DFT results

formula, symmetry, theory, result
ZnCu2SiTeS3, Cm, r²SCAN, powder SHG coefficient 20.4 pm/V; largest nonlinear optical coefficient d with fundamental and second harmonic polarised in the same direction 43.7 pm/V; Miller's ratio 0.068 pm/V
TlClO3, R3m, r²SCAN, powder SHG coefficient 2.22 pm/V; largest nonlinear optical coefficient d with fundamental and second harmonic polarised in the same direction 3.16 pm/V; Miller's ratio 0.202 pm/V
BeCdO2, I-42d, r²SCAN, powder SHG coefficient 3.42 pm/V; largest nonlinear optical coefficient d with fundamental and second harmonic polarised in the same direction 4.68 pm/V; Miller's ratio 0.100 pm/V
koechlinite (MoBi2O6), -, r²SCAN, powder SHG coefficient 7.09 pm/V; largest nonlinear optical coefficient d with fundamental and second harmonic polarised in the same direction 8.73 pm/V; Miller's ratio 0.063 pm/V
PtGeSe, Pca21, r²SCAN, powder SHG coefficient 52.0 pm/V; largest nonlinear optical coefficient d with fundamental and second harmonic polarised in the same direction 115 pm/V; Miller's ratio 0.009 pm/V
WO3, P-421m, r²SCAN, powder SHG coefficient 0.37 pm/V; largest nonlinear optical coefficient d with fundamental and second harmonic polarised in the same direction 0.50 pm/V; Miller's ratio 0.005 pm/V
VBiCa2O6, Cmc21, r²SCAN, powder SHG coefficient 1.88 pm/V; largest nonlinear optical coefficient d with fundamental and second harmonic polarised in the same direction 3.98 pm/V; Miller's ratio 0.081 pm/V
AlAgP2S6, C2, r²SCAN, powder SHG coefficient 12.7 pm/V; largest nonlinear optical coefficient d with fundamental and second harmonic polarised in the same direction 19.0 pm/V; Miller's ratio 0.097 pm/V
wurtzite MgTe, P63mc, r²SCAN, powder SHG coefficient 5.25 pm/V; largest nonlinear optical coefficient d with fundamental and second harmonic polarised in the same direction 9.35 pm/V; Miller's ratio 0.085 pm/V
LaCaSrSbO6, Pc, r²SCAN, powder SHG coefficient 1.87 pm/V; largest nonlinear optical coefficient d with fundamental and second harmonic polarised in the same direction 2.61 pm/V; Miller's ratio 0.084 pm/V
SD-Li2PO2N, -, r²SCAN, powder SHG coefficient 0.50 pm/V; largest nonlinear optical coefficient d with fundamental and second harmonic polarised in the same direction 0.73 pm/V; Miller's ratio 0.078 pm/V
BaSrCa2Sb2O, I4mm, r²SCAN, powder SHG coefficient 13.4 pm/V; largest nonlinear optical coefficient d with fundamental and second harmonic polarised in the same direction 15.8 pm/V; Miller's ratio 0.045 pm/V
YLuO3, C2, r²SCAN, powder SHG coefficient 0.14 pm/V; largest nonlinear optical coefficient d with fundamental and second harmonic polarised in the same direction 0.21 pm/V; Miller's ratio 0.006 pm/V
Al2InP3, Cc, r²SCAN, powder SHG coefficient 23.8 pm/V; largest nonlinear optical coefficient d with fundamental and second harmonic polarised in the same direction 32.8 pm/V; Miller's ratio 0.069 pm/V
Ga3AsS3, Cm, r²SCAN, powder SHG coefficient 21.2 pm/V; largest nonlinear optical coefficient d with fundamental and second harmonic polarised in the same direction 39.5 pm/V; Miller's ratio 0.124 pm/V
KLaP4O12, P21, r²SCAN, powder SHG coefficient 0.25 pm/V; largest nonlinear optical coefficient d with fundamental and second harmonic polarised in the same direction 0.39 pm/V; Miller's ratio 0.066 pm/V
MoMg2CaN4, Pmn21, r²SCAN, powder SHG coefficient 4.67 pm/V; largest nonlinear optical coefficient d with fundamental and second harmonic polarised in the same direction 6.26 pm/V; Miller's ratio 0.077 pm/V
K2NdP5O15, Cc, r²SCAN, powder SHG coefficient 0.11 pm/V; largest nonlinear optical coefficient d with fundamental and second harmonic polarised in the same direction 0.19 pm/V; Miller's ratio 0.034 pm/V
V5CdRb4O15Cl, P4, r²SCAN, powder SHG coefficient 4.70 pm/V; largest nonlinear optical coefficient d with fundamental and second harmonic polarised in the same direction 5.56 pm/V; Miller's ratio 0.388 pm/V
ordered Mg0.5Cd0.25Zn0.25Se, I-42m, r²SCAN, powder SHG coefficient 9.02 pm/V; largest nonlinear optical coefficient d with fundamental and second harmonic polarised in the same direction 12.3 pm/V; Miller's ratio 0.121 pm/V
Y3WO9B, P63, r²SCAN, powder SHG coefficient 0.49 pm/V; largest nonlinear optical coefficient d with fundamental and second harmonic polarised in the same direction 1.18 pm/V; Miller's ratio 0.017 pm/V
Sr(PF6)2, P-4m2, r²SCAN, powder SHG coefficient 0.23 pm/V; largest nonlinear optical coefficient d with fundamental and second harmonic polarised in the same direction 0.32 pm/V; Miller's ratio 0.411 pm/V
ordered Ga0.25Al0.75P, P-43m, r²SCAN, powder SHG coefficient 18.8 pm/V; largest nonlinear optical coefficient d with fundamental and second harmonic polarised in the same direction 25.7 pm/V; n 2.799; Miller's ratio 0.059 pm/V
Sn2Mg3O7, Cmc21, r²SCAN, powder SHG coefficient 0.68 pm/V; largest nonlinear optical coefficient d with fundamental and second harmonic polarised in the same direction 1.57 pm/V; Miller's ratio 0.038 pm/V